Calculations on an O atom (bonded to 1 In and 2 Ga; 2.61 Å from the defect) at an O vacancy holding one H (charge +1; as H on metal; the missing O was bonded to 2 In, 1 Ga and 1 Zn; nearest metals In at 2.0 Å, Zn at 2.1 Å, Ga at 2.2 Å, In at 2.8 Å and Zn at 3.2 Å) in amorphous InGaZnO$_4$ (a-InGaZnO$_4$) with LAK on r²SCAN geometries (remark: such values missed their lab check; a learned potential made the glass) yield a ¹⁷O quadrupole coupling constant (C_Q) of 6.01 MHz.